Formula	Symmetry	Functional	Result
Cu2 F1 O2	I4/mmm	DFT-r2SCAN	electrons per atom (filled shells, Cu 3d) 9.0; band centre from the Fermi level (filled shells, Cu 3d) -2.99 eV; electrons per atom (filled shells, O 2p) 5.1; band centre from the Fermi level (filled shells, O 2p) -3.87 eV; electrons per atom (filled shells, F 2p) 5.7; band centre from the Fermi level (filled shells, F 2p) -3.71 eV
K2 Np1 S6 Tl3	C2/m	r2SCAN+rVV10	electrons per atom (filled shells, K 3p) 6.0; band centre from the valence band top (filled shells, K 3p) -12.68 eV; electrons per atom (filled shells, Tl 6s) 1.8; band centre from the valence band top (filled shells, Tl 6s) -3.69 eV; electrons per atom (filled shells, Tl 6p) 1.0; electrons per atom (filled shells, Np 6d) 3.0
Cr2NiRu	I4/mmm	DFT-r2SCAN	electrons per atom (filled shells, Cr 3d) 5.0; band centre from the Fermi level (filled shells, Cr 3d) -2.08 eV; electrons per atom (filled shells, Ni 3d) 8.8; band centre from the Fermi level (filled shells, Ni 3d) -2.05 eV; electrons per atom (filled shells, Ru 4d) 7.4; band centre from the Fermi level (filled shells, Ru 4d) -2.82 eV
C17H14ClCuN5O2	P-1	r2SCAN+rVV10	electrons per atom (filled shells, N 2p) 3.7; band centre from the valence band top (filled shells, N 2p) -4.90 eV; electrons per atom (filled shells, H 1s) 0.6; band centre from the valence band top (filled shells, H 1s) -6.20 eV; electrons per atom (filled shells, Cl 3p) 5.6; band centre from the valence band top (filled shells, Cl 3p) -2.14 eV
Bi2 S1 Se2	Immm	r2SCAN+rVV10	electrons per atom (filled shells, Bi 6s) 2.0; band centre from the valence band top (filled shells, Bi 6s) -10.32 eV; electrons per atom (filled shells, Bi 6p) 2.2; electrons per atom (filled shells, Se 4p) 4.5; band centre from the valence band top (filled shells, Se 4p) -2.22 eV; electrons per atom (filled shells, S 3p) 4.7
C8H7CdFO6	P-1	r2SCAN+rVV10	electrons per atom (filled shells, O 2p) 4.9; band centre from the valence band top (filled shells, O 2p) -3.45 eV; electrons per atom (filled shells, F 2p) 5.3; band centre from the valence band top (filled shells, F 2p) -5.36 eV
Ag1 Br6 Rb2 Tl3	C2/m	r2SCAN+rVV10	electrons per atom (filled shells, Rb 4p) 6.0; band centre from the valence band top (filled shells, Rb 4p) -10.00 eV; electrons per atom (filled shells, Tl 6s) 1.9; band centre from the valence band top (filled shells, Tl 6s) -3.94 eV; electrons per atom (filled shells, Tl 6p) 0.8; electrons per atom (filled shells, Ag 4d) 9.9
Ce2Ni12P7	P-6	DFT-r2SCAN	electrons per atom (filled shells, P 3p) 3.8; band centre from the Fermi level (filled shells, P 3p) -5.20 eV